Simulation summary

According to ωB97M(2)//PBE0-D3(BJ), the gas-phase reaction SiMe2(NMe2)2 + HF → SiMe2F(NMe2) + HNMe2 (remark: not checked against measurements; the barrier from the reactants' complex may be much higher) has an enthalpy of activation, ΔH‡, at T = 298 K for a single step, with separated reactants as the zero of enthalpy of 9.6 kJ/mol.
At the r2SCAN-D4//ωB97X-D3(BJ) level, the gas-phase reaction SiCl3(CH2CH2CH3) + Si(O)(OSiH3)3 → SiCl3(CH2CHCH3) + Si(OH)(OSiH3)3 (second reactant: a molecular model of a non-bridging oxygen, which is an Si-O radical; surface modeled: silica) (remark: not checked against measurements; a lower saddle may exist) shows a ΔH‡(298 K) relative to separated reactants on the doublet surface of -38.3 kJ/mol.
According to ωB97M(2)//PBE0-D3(BJ), the gas-phase reaction SiMe3(nPr) → SiHMe3 + propene (remark: not checked against measurements) has a Δ‡H at 298 K (one step) of 363.4 kJ/mol.
According to ωB97M-V//ωB97X-D3(BJ), the gas-phase reaction MoO2Br2 + B(OH)(OSiH3)2 → MoO(OB(OSiH3)2)(OH)Br2 (second reactant: a molecular model of boron's hydroxyl; surface modeled: silica) (remark: not checked against measurements; part of the path wasn't followed, so the barrier may be higher) has an enthalpy barrier at 298 K with respect to the free reactants on the singlet potential energy surface of 84.7 kJ/mol.
At the r2SCAN-D4//PBE0-D3(BJ) level, the gas-phase reaction Ga(OtBu)3 → Ga(OH)(OtBu)2 + Me2C=CH2 (remark: not checked against measurements) shows a Δ‡H at 298 K (one step) of 219.1 kJ/mol.
At the CCSD(T)//PBE0-D3(BJ) level, the gas-phase reaction ZnH(OH) → Zn + H2O (remark: not checked against measurements) shows a Δ‡H at 298 K (one step) of 269.4 kJ/mol.
According to ωB97M-V, the gas-phase reaction Sc(NMe2)3 + H2O → Sc(NMe2)2(OH) + HNMe2 (remark: not checked against measurements; the saddle lies below the separated products; the reactants first form a complex; the barrier from the reactants' complex may be much higher) has an enthalpy of activation, ΔH‡, at T = 298 K for a single step, with separated reactants as the zero of enthalpy of -85.9 kJ/mol, a one-step Gibbs activation energy at 298 K and 1 bar with respect to the free reactants of -43 kJ/mol, a one-step Gibbs activation energy at 500 K and 1 bar with respect to the free reactants of -14 kJ/mol, a one-step Gibbs activation energy at 700 K and 1 bar with respect to the free reactants of 16 kJ/mol and an entropy of activation at 298 K and 1 bar (elementary step, from separated reactants) of -143 J/(mol K).
According to ωB97M(2)//PBE0-D3(BJ), the gas-phase reaction Co(acac)(C2H4)2 + H2 → CoH(C2H4)2 + Hacac (acac: acetylacetonato) (remark: not checked against measurements; the saddle lies below the separated products; a ground state's spin is unsure; oxidative addition wasn't searched) has an enthalpy of activation, ΔH‡, at T = 298 K for a single step, with separated reactants as the zero of enthalpy of 115.3 kJ/mol.
According to r2SCAN-D4//PBE0-D3(BJ), the gas-phase reaction Mo(NEtMe)4 → MoH(NEtMe)3 + MeN=CHMe (remark: not checked against measurements; the saddle lies below the separated products; the products need a change of spin) has a Δ‡H at 298 K (one step) of 79.2 kJ/mol.
According to PBE0-D3(BJ), the gas-phase reaction Si(CH3)3(OCH(CH2N(CH3)2)(CH3)) → CH3N(CH3)CH2CHCH2 + Si(CH3)3(OH) (remark: the same calculation in ωB97M-V missed its lab check on main-group barriers) has a one-step enthalpy of activation, 298 K of 254.7 kJ/mol and a single-step activation entropy at 298 K and 1 bar of 10 J/(mol K).
At the PBE0-D3(BJ)//ωB97X-D3(BJ) level, the gas-phase abstraction Cu(iPr-amd) + H → Cu(CH3CH(CH3)NC(CH2)NCH(CH3)CH3) + H2 (iPr-amd: N,N'-diisopropylacetamidinate) (remark: the same calculation in ωB97M-V missed its lab check on activation energies) shows a ΔH‡(298 K) relative to separated reactants on the doublet surface of 16.9 kJ/mol.
At the PW6B95-D3(BJ)//ωB97X-D3(BJ) level, the gas-phase formation of SiCl4 and SiH3Cl from SiHCl3 and SiH2Cl2 via ligand exchange (remark: not checked against measurements) shows an enthalpy barrier at 298 K with respect to the free reactants on the singlet potential energy surface of 175.5 kJ/mol.
According to PBE0-D3(BJ)//ωB97X-D3(BJ), gas-phase silyl group transfer between TiI4 and SiH4 producing Ti(SiH3)I3 and HI (remark: not checked against measurements) has an enthalpy barrier at 298 K with respect to the free reactants on the singlet potential energy surface of 170.2 kJ/mol.
At the ωB97M-V//PBE0-D3(BJ) level, the gas-phase reaction RhCp(C2H4)2 + NH3 → Rh(NH2)(C2H4)2 + CpH (remark: not checked against measurements; the saddle lies below the separated products; the barrier from the reactants' complex may be much higher) shows an enthalpy of activation, ΔH‡, at T = 298 K for a single step, with separated reactants as the zero of enthalpy of 165.2 kJ/mol, a one-step Gibbs activation energy at 298 K and 1 bar with respect to the free reactants of 213 kJ/mol, a one-step Gibbs activation energy at 500 K and 1 bar with respect to the free reactants of 246 kJ/mol and a one-step Gibbs activation energy at 700 K and 1 bar with respect to the free reactants of 278 kJ/mol.
At the PBE0-D3(BJ) level, the gas-phase reaction GeCl4 + H2O → GeCl3(OH) + HCl (remark: not checked against measurements; the barrier from the reactants' complex may be much higher) shows an enthalpy of activation, ΔH‡, at T = 298 K for a single step, with separated reactants as the zero of enthalpy of 85.1 kJ/mol and an entropy of activation at 298 K and 1 bar (elementary step, from separated reactants) of -134 J/(mol K).
At the ωB97M-V//PBE0-D3(BJ) level, the gas-phase reaction SnMe3(NHEt) → SnHMe3 + HN=CHMe (remark: not checked against measurements) shows a Δ‡H at 298 K (one step) of 241.8 kJ/mol, an activation Gibbs energy ΔG‡ at 298 K and 1 bar for a single step of 246 kJ/mol, an activation Gibbs energy ΔG‡ at 500 K and 1 bar for a single step of 248 kJ/mol and an activation Gibbs energy ΔG‡ at 700 K and 1 bar for a single step of 248 kJ/mol.
According to r2SCAN-D4//ωB97X-D3(BJ), the gas-phase reaction H2O + SiCl(OSiH3)3 → HCl + Si(OH)(OSiH3)3 (second reactant: a molecular model of a chloride; surface modeled: silica) (remark: not checked against measurements) has an enthalpy barrier at 298 K with respect to the free reactants on the singlet potential energy surface of 62.5 kJ/mol.
According to ωB97M-V//ωB97X-D3(BJ), the gas-phase oxidative addition Rh(EtCp)(CO) + NH3 → RhH(EtCp)(NH2)(CO) (remark: this method missed its lab check on activation energies) has an enthalpy barrier at 298 K with respect to the free reactants on the singlet potential energy surface of 4.9 kJ/mol.
According to r2SCAN-D4//PBE0-D3(BJ), the gas-phase reaction TiCp(OMe)3 + H2 → TiCpH(OMe)2 + MeOH (remark: not checked against measurements) has an enthalpy of activation, ΔH‡, at T = 298 K for a single step, with separated reactants as the zero of enthalpy of 136.7 kJ/mol.
According to ωB97M(2)//PBE0-D3(BJ), the gas-phase reaction Mg(NEt2)2 → MgH(NEt2) + EtN=CHMe (remark: not checked against measurements) has a Δ‡H at 298 K (one step) of 128.7 kJ/mol.
According to ωB97M-V//ωB97X-D3(BJ), the gas-phase formation of GeH3CH2CH3 and ZnH(C2H5) from GeH4 and Zn(C2H5)2 via ligand exchange (remark: not checked against measurements) has an enthalpy barrier at 298 K with respect to the free reactants on the singlet potential energy surface of 150.4 kJ/mol.
According to PW6B95-D3(BJ)//ωB97X-D3(BJ), gas-phase silyl group transfer between SiH2Cl2 and Si2Cl6 producing SiH2ClSiCl3 and SiCl4 (remark: not checked against measurements) has an enthalpy barrier at 298 K with respect to the free reactants on the singlet potential energy surface of 242.4 kJ/mol.
At the PBE0-D3(BJ)//ωB97X-D3(BJ) level, the gas-phase ligand exchange MoCl5 + SiH3N(CH3)2 → Mo(N(CH3)2)Cl4 + SiH3Cl (remark: not checked against measurements) shows a ΔH‡(298 K) relative to separated reactants on the doublet surface of 0.3 kJ/mol.
According to PBE0-D3(BJ)//ωB97X-D3(BJ), the gas-phase reaction SiCl3(CH2CH2CH3) + SiH3OSiOSiH3 → SiCl(OSiH3)2(SiCl2(CH2CH2CH3)) (second reactant: a molecular model of a twofold Si, which is a silylene; surface modeled: silica) (remark: not checked against measurements) has an enthalpy barrier at 298 K with respect to the free reactants on the singlet potential energy surface of 32.8 kJ/mol.
According to ωB97M-V//PBE0-D3(BJ), the gas-phase reaction Zr(OEt)4 + HF → ZrF(OEt)3 + EtOH (remark: not checked against measurements; the reactants first form a complex; the barrier from the reactants' complex may be much higher) has an enthalpy of activation, ΔH‡, at T = 298 K for a single step, with separated reactants as the zero of enthalpy of -43.6 kJ/mol, a one-step Gibbs activation energy at 298 K and 1 bar with respect to the free reactants of -1 kJ/mol, a one-step Gibbs activation energy at 500 K and 1 bar with respect to the free reactants of 29 kJ/mol and a one-step Gibbs activation energy at 700 K and 1 bar with respect to the free reactants of 59 kJ/mol.
At the ωB97M(2)//PBE0-D3(BJ) level, the gas-phase reaction WO2I2 + SiH4 → WO2HI + SiH3I (remark: not checked against measurements) shows an enthalpy of activation, ΔH‡, at T = 298 K for a single step, with separated reactants as the zero of enthalpy of 114.7 kJ/mol.
According to r2SCAN-D4//ωB97X-D3(BJ), the homogeneous gas reaction in which RhCl(CO)2 oxidatively adds CH3OH to afford RhH(CH3O)Cl(CO)2 (remark: the same calculation in ωB97M-V missed its lab check on activation energies) has an enthalpy barrier at 298 K with respect to the free reactants on the singlet potential energy surface of 41.2 kJ/mol.
According to PW6B95-D3(BJ)//ωB97X-D3(BJ), the gas-phase protolysis Ir(acac)(CO)2 + HCl → IrCl(CO)2 + Hacac (Hacac: acetylacetone (enol), acac: acetylacetonate) (remark: the same calculation in ωB97M-V missed its lab check on activation energies; the saddle lies below the separated products) has an enthalpy barrier at 298 K with respect to the free reactants on the singlet potential energy surface of 72.1 kJ/mol.
According to PBE0-D3(BJ), the gas-phase reaction B(OMe)3 + HF → BF(OMe)2 + MeOH (remark: not checked against measurements; the barrier from the reactants' complex may be much higher) has an enthalpy of activation, ΔH‡, at T = 298 K for a single step, with separated reactants as the zero of enthalpy of 65.3 kJ/mol and an entropy of activation at 298 K and 1 bar (elementary step, from separated reactants) of -138 J/(mol K).
At the PBE0-D3(BJ) level, the gas-phase reaction SiH3(OMe) → SiH2 + MeOH (remark: not checked against measurements; the saddle lies below the separated products) shows a Δ‡H at 298 K (one step) of 303.8 kJ/mol and a single-step entropy of activation, ΔS‡, at 298 K and 1 bar of 3 J/(mol K).
According to r2SCAN-D4//ωB97X-D3(BJ), the addition reaction MoO2F2 + N2H4 → MoO(NH2NH)(OH)F2 in the gas phase (remark: not checked against measurements) has an enthalpy barrier at 298 K with respect to the free reactants on the singlet potential energy surface of 31.1 kJ/mol.
At the PBE0-D3(BJ) level, the gas-phase reaction BMe2(iPr) → BHMe2 + propene (remark: the same calculation in ωB97M-V missed its lab check; the saddle lies below the separated products) shows a Δ‡H at 298 K (one step) of 129.0 kJ/mol and a single-step entropy of activation, ΔS‡, at 298 K and 1 bar of -27 J/(mol K).